CaF2-type platinum dialuminide, shear strain of +1.12% between the [001] and [110] directions
functional: DFT-HSE06
remark: without LO-TO splitting
highest-frequency Γ mode without LO–TO splitting: 297 cm^-1